First-principles data

When an O atom (neighbours Zn at 1.98 Å (which has 4 O), Zn at 2.00 Å (4 O), In at 2.08 Å (5 O), In at 2.29 Å (6 O)) in amorphous In-Zn oxide (In:Zn = 1:5) (defect-free, quenched sample 5, 1 eV broadening, energy scale calibrated to ZnO's measured peak) is calculated with r²SCAN with a full core hole (remark: not checked against measurements; a learned potential made the glass), the O K-edge XAS peak cross-section (1st of 2 peaks) is 0.85 Mb and the maximum cross-section σ_max of O K-edge absorption peak 2 of 2 is 1.08 Mb.
We ran DD-PBE0 + transition-state theory with r²SCAN prefactors on interstitial hydrogen in amorphous indium gallium zinc oxide (In:Ga:Zn = 2:1:1) (171-atom sample no. 4) (remark: a learned potential made the glass; the activation energy is too high, to judge by measurements) and found that its log10 D (cm²/s) at 100 °C, q = +1 is -16.7.
When the Mo(110)/w-Al0.67Sc0.33N(0001)/Mo(110) capacitor in short circuit (8 cation planes thick, ordered alloy with zigzag chains of the rarer cation, bcc Mo strained to fit the film, single domain, with 1/3 O added for each outermost cation at its top interface, polarized away from the top interface) is calculated with RPBE on r²SCAN+rVV10 geometries (remark: not checked against measurements; an interface reacted), the Δ(E_CBM − EF) at the top interface relative to the stoichiometric termination is 0.32 eV.
When the Mo(acac)3* → Mo(CH3C(O)CC(CH3)O)(acac)2* + H* step on molybdenum (110) bearing 11.4 adsorbed Si atoms per nm² (1.75 nm² cell, acac: acetylacetonate) is calculated with RPBE//rev-vdW-DF2, the saddle-point energy with respect to the gaseous reactant is 1.75 eV.
We ran r2SCAN on MoSi2 (space group P6222) (C40 structure, in tension along [10-10], other stresses relaxed) (remark: not checked against measurements; treated as a metal, though r2SCAN gives it a small gap) and found that its engineering tensile strain at peak stress is 13.9 %.
When F on O's site next to a vacancy of O in hexagonal La2O3 (space group P-3m1) (charge -2, spin 3/2, on the O site with 6 La at a mean 2.73 Å and the O site with 4 La at a mean 2.39 Å, about Cs symmetry, nucleus: La with 6 O at 2.40 to 3.05 Å, 3.76 Å from the atom with the most spin) is calculated with PBEsol on HSE06 geometries (remark: the ground state is unsure), the Voronoi spin population of the atom is 0.359 electrons.
When HF attack on SiH3-Cl with Si–Cl cleavage in water (3 further explicit waters, etchant at 1 mol/L, associative path) is calculated with ωB97M-V/SMD//B3LYP-D4 (remark: this method missed its lab check; the change with temperature is unreliable), the ΔG‡(80 °C, largest rise from reactants or any earlier minimum) is 35.5 kJ/mol and the log₁₀(k_TST/s⁻¹) per bond (80 °C, [etchant] = 1 M) is 7.6.
When F_O in zinc oxide (ZnO) (charge +1) is calculated with r²SCAN + T-matrix (remark: not checked against measurements; the defect's scattering is probably a little low; a charged defect's resonance can depend on the cell's size), the first (lowest) phonon-scattering resonance frequency, from phase shifts, whether sharp or broad is 5.6 THz.
We ran harmonic transition-state theory on r²SCAN+rVV10//rev-vdW-DF2 on the reaction N2H4* → NH2NH* + H* on Ir(111) precovered with 2.9 CH2CHCH2 per nm² (1.03 nm² cell) (remark: the same calculation in rev-vdW-DF2 missed its lab check on clean surfaces' barriers; the layer rearranges into a higher form than its reference, and a lower one may exist) and found that its log10 of the reverse rate constant in s⁻¹ at 300 °C, per site at unit coverages is 3.8.
When Pd on Ta's site next to a vacancy of Ta in theta-TaN (space group P-6m2) (in the lowest form on its migration path) is calculated with r2SCAN (remark: a rival form or path lies close; not checked against measurements), the Ω_rel is -2.3 Å³.
We ran LAK on r²SCAN geometries on an O atom (bonded to 1 Ga and 3 Zn; 2.74 Å from the defect) at an O vacancy holding one H (charge +1; as H on metal; the missing O was bonded to 4 Zn; nearest metals Zn at 1.9 Å, Zn at 2.0 Å, Zn at 2.0 Å, Zn at 2.4 Å and Zn at 3.1 Å) in amorphous Ga-Zn mixed oxide with a molar Ga-to-Zn ratio of 1:5 (remark: such values missed their lab check; a learned potential made the glass; the sign means little, as η is near 1) and found that its ¹⁷O NMR quadrupolar coupling parameter C_Q is -2.02 MHz.
When an In atom (bonded to 6 O; 3.66 Å from the defect) at an O vacancy (charge +2; the missing O was bonded to 2 In and 2 Zn; nearest metals Zn at 2.1 Å, In at 2.4 Å, Zn at 2.5 Å, In at 2.7 Å and In at 3.2 Å) in amorphous In-Zn mixed oxide with a molar In-to-Zn ratio of 2:1 is calculated with r2SCAN (remark: such values missed their lab check, which had only other elements; a learned potential made the glass), the ¹¹⁵In nuclear quadrupole coupling constant (C_Q) is -156 MHz and the asymmetry parameter η of the electric field gradient tensor is 0.83.
We ran r2SCAN on wurtzite ZnS with Ca on 33.3% of the cation sites (stress-free, one quasi-random Zn32Ca16S48 cell, uniform polarization reversal through the layered hexagonal structure) (remark: the same calculation in r2SCAN+rVV10 missed its lab check; real films switch at far lower fields) and found that its intrinsic coercive field from the maximum slope of the switching path, forward is 18.3 MV/cm and its intrinsic Ec from the steepest slope of the path (backward) is 18.7 MV/cm.
When the O penetration TS at NiAl(100) (Al-terminated) (the most weakly bound atom of an adsorbed layer of 10.6 O atoms/nm² (7 per cell), with the others left on the surface, between its most stable site on the surface and that up to 2.15 Å deep) is calculated with rev-vdW-DF2 (remark: the layer reconstructs the surface, and other reconstructions may be lower; a whole plane shifted sideways, so it may depend on the slab's size; the saddle leads to a state with a displaced host atom), the maximum host-atom displacement induced by all O atoms in the cell is 2.39 Å and the O-induced host strain energy (supercell total for all O atoms) is 5.17 eV.
We ran HSE06 on O vacancy near the amorphous La2O3/amorphous HfO2 interface (2.3 Å into the amorphous La2O3 from interface 1, at a site bonded to 4 La) (remark: one site in one model; the glass itself may hold the carrier; this method missed its lab check) and found that its Fermi level above the amorphous La2O3 VBM at which charge states 0 and -1 have equal formation energy is 4.07 eV, its EC − Et (0/-1, a-La2O3) is 0.65 eV, its Fermi level above the amorphous HfO2 VBM at which charge states 0 and -1 have equal formation energy is 4.77 eV and its EC − Et (0/-1, a-HfO2) is 0.79 eV.
When oxidation of Si(SiH3)(OH)2-H at its Si-H bond by H2O2 with added NH3 in aqueous solution (cluster model of Si) (3 further explicit waters, etchant at 1 mol/L, its parts already together, multistep oxidation) is calculated with r²SCAN-D4/SMD//B3LYP-D4 (remark: this method missed its lab check; the change with temperature is unreliable), the log10(k_Eyring/s⁻¹) per bond at 80 °C with 1 mol/L pre-associated etchant is 5.0.
We ran HSE06 on Sb_Mg in Mg3CdTe4 (space group P-43m, #215) (an ordered alloy, with the pure elements as reservoirs) (remark: not checked against measurements) and found that its formation energy ΔEf with the Fermi level at the center of the bandgap is 3.20 eV, its q minimizing the formation energy E_f(q) at EF = Eg/2 above the VBM is 1 e, its formation energy (charge +2, Fermi level at VBM) is 1.54 eV, its formation energy (charge +1, Fermi level at VBM) is 1.83 eV, its formation energy (charge 0, Fermi level at VBM) is 3.56 eV and its formation energy (charge -1, Fermi level at VBM) is 5.75 eV.
We ran harmonic transition-state theory on RPBE//rev-vdW-DF2 on the surface reaction SiH3CH3(ads) → SiH2CH3(ads) + H(ads) on Ni/Si-terminated NiSi(111) initially covered with CH3 at 5.2 per nm² (1.16 nm² cell) (remark: DFT didn't follow the whole path) and found that its log10 of the reverse rate constant in s⁻¹ at 300 °C, per site at unit coverages is 8.4.
When amorphous SiBCN with 8% H and one added Sr atom (Fermi level at mid-gap) is calculated with r2SCAN (remark: not checked against measurements; the glass is a bond-switching model; no lower charge was tried; the guest binds to a flaw of the glass in some cells), the stable charge state q is 0.00 e.
When Au_i in gallium nitride (GaN) (charge 0, spin 1/2, about C1 symmetry, nucleus: Au with 2 N at 1.99 to 2.04 Å and 5 Ga at 2.29 to 2.69 Å, part of the defect, 2.29 Å from the atom with the most spin) is calculated with r²SCAN on HSE06 geometries (remark: transition-metal guests' couplings missed their lab check), the A_iso(¹⁹⁷Au) is 14.5 MHz and the axial hyperfine constant b of the ¹⁹⁷Au nucleus (where A∥ = a + 2b) is 0.70 MHz.
We ran LAK on r²SCAN geometries on an O atom (bonded to 3 Ga; 3.93 Å from the defect) at an O vacancy (charge +2; the missing O was bonded to 3 Ga; nearest metals Ga at 2.1 Å, Ga at 2.1 Å, Ga at 2.6 Å, Ga at 2.8 Å and Zn at 2.9 Å) in amorphous Ga-Zn mixed oxide with a molar Ga-to-Zn ratio of 2:1 (remark: such values missed their lab check; a learned potential made the glass) and found that its ¹⁷O NMR quadrupolar coupling parameter C_Q is 4.95 MHz.
We ran r2SCAN on one impact of a neutral 15 eV Ar atom on bare Si(100), with buckled dimers (p(2×2)) (incident along the normal, on a line that passes 1.79 Å from Si at the top and 0.84 Å from Si 1.4 Å below the top, slab at 0 K) (remark: not checked against measurements; one trajectory, not a mean; too near zero to tell its sign) and found that its net impact-induced energy change after slab relaxation, counting departed species at rest and taking the unimpacted slab plus free projectile as zero is 0.24 eV.
We ran r²SCAN molecular dynamics on the recoil ejection of NH3 from the surface of AlN(0001), with NH2 on three in four of the top Al atoms and NH3 on the rest (kick along the outward normal to the group NH3 as a whole, which has 1 N-Al bond to the surface and whose N lies 0.61 Å below the highest atom, 1.00 nm² cell at 0 K, one trajectory after a recoil of 2.618 eV) (remark: may be off, as the trajectory didn't conserve energy well) and found that its maximum attractive force on the departing NH3 is 2.05 eV/Å, its vertical displacement of NH3 at maximum force is 0.45 Å, its ejection angle from the surface normal as the NH3 clears the surface is 27 °, its in-plane translational energy of NH3 on leaving the surface is 0.03 eV, its internal kinetic energy E_kin,int of NH3 on clearing the surface is 0.03 eV and its E_kin of the slab at the instant the ejected NH3 clears the surface is 0.37 eV.
When indium interstitial in amorphous Ta40W35Si25 (relaxed from the largest voids, mean over sites) is calculated with r2SCAN (remark: not checked against measurements; a learned potential made the glass; an estimate, as the glass settled further at some sites), the dissolution energy relative to bulk In is 2.08 eV.